DFT results

* Zn(C$_2$H$_5$)$_2$(ads) on O-precovered Ru(0001) with an O areal density of 9.8 × 10^14 cm⁻², periodic surface cell of 1.02 square nanometres: RPBE//rev-vdW-DF2 (remark: the same calculation in rev-vdW-DF2 missed its lab check on clean surfaces; it may split as it lands) adsorption energy E$_{ads}$ (negative = bound) 0.24 eV
* CH$_3$ adsorbate on the Al$_3$Sc(111) slab with mixed Al–Sc termination and a pre-existing Cl adlayer of 8.6 atoms/nm², periodic surface cell of 1.16 square nanometres: RPBE//rev-vdW-DF2 (remark: the same calculation in rev-vdW-DF2 missed its lab check on clean surfaces) adsorption energy E$_{ads}$ (negative = bound) -1.05 eV, coverage-induced change in adsorption energy from the clean surface (positive if weaker) 0.61 eV
* H$_2$O(ads) on Br-precovered Mo(321) with an Br areal density of 6.3 × 10^14 cm⁻², periodic surface cell of 1.11 square nanometres: optB88-vdW//rev-vdW-DF2 (remark: the same calculation in rev-vdW-DF2 missed its lab check on clean surfaces) adsorption energy E$_{ads}$ (negative = bound) -0.61 eV, coverage-induced change in adsorption energy from the clean surface (positive if weaker) 0.24 eV
* MoOCl$_4$ adsorbed on the CH$_3$-precovered Si-terminated Mo$_3$Si(110) surface (5.9 CH$_3$/nm²), periodic surface cell of 1.35 square nanometres: optB88-vdW//rev-vdW-DF2 (remark: the same calculation in rev-vdW-DF2 missed its lab check on clean surfaces; the layer rearranges into a higher form than its reference, and a lower one may exist) adsorption energy E$_{ads}$ (negative = bound) -2.40 eV, coverage-induced change in adsorption energy from the clean surface (positive if weaker) 1.10 eV
* aniline adsorbed on AlN(10-10), with one NH2 on each top Al and one H on each top N, molecular adsorbate, areal density 1.08 nm⁻²: rev-vdW-DF2//r²SCAN+rVV10 (remark: not checked against measurements) adsorption energy (negative if bound) -0.57 eV
* Si$_2$Cl$_6$ on unpassivated, bare Cu(100), molecular adsorbate, areal density 0.99 nm⁻²: r²SCAN+rVV10 (remark: this method missed its lab check; at best metastable, as a reacted form is lower in r2SCAN+rVV10) adsorption energy (negative if bound) -0.76 eV
* SiH$_3$(NiPr$_2$) on fluorinated bixbyite Y$_2$O$_3$(111) (3.1 bridging F/nm²), molecular adsorbate, areal density 0.52 nm⁻²: ωB97M-V//r²SCAN+rVV10 (remark: not checked against measurements) adsorption energy (negative if bound) -1.40 eV
* SiH(NMe2)3 adsorbed on bare bixbyite In2O3(111), coverage 0.56 per nm², intact: HSE06-D3//r²SCAN+rVV10 (remark: not checked against measurements; at best metastable, as a reacted form is lower in r2SCAN+rVV10) adsorption energy (negative if bound) -1.76 eV
* PtCl2(CO)2 on Si-terminated PtSi(011) (cell axes b < a < c) pre-covered with 17.7 Pt/nm², 1.58 nm² cell: rev-vdW-DF2 (remark: this method missed its lab check on clean surfaces; the surface itself rearranges; an adsorbed state may be short-lived) adsorption energy E$_{ads}$ (negative = bound) -2.70 eV
* Al(C$_2$H$_5$)$_3$* on I-precovered Al-terminated γ-TiAl(110) (6.6 I per nm²), periodic surface cell of 1.37 square nanometres: RPBE//rev-vdW-DF2 (remark: the same calculation in rev-vdW-DF2 missed its lab check on clean surfaces; the surface itself rearranges; may include a further rebuilding of the surface) adsorption energy E$_{ads}$ (negative = bound) 0.28 eV
* H$_2$O$_2$ on the (111) surface of iridium precovered with 7.8 CO species per nm², periodic surface cell of 1.03 square nanometres: rev-vdW-DF2 (remark: this method missed its lab check on clean surfaces) adsorption energy E$_{ads}$ (negative = bound) -0.38 eV
* Si$_2$H$_6$ on Co/Si-terminated CoSi(100) with 3.4 preadsorbed CH$_2$CHCH$_2$ per nm², periodic surface cell of 1.17 square nanometres: rev-vdW-DF2 (remark: this method missed its lab check on clean surfaces; the layer rearranges into a higher form than its reference, and a lower one may exist; an adsorbed state may be short-lived; it may split as it lands) adsorption energy E$_{ads}$ (negative = bound) -1.68 eV, coverage-induced change in adsorption energy from the clean surface (positive if weaker) 0.58 eV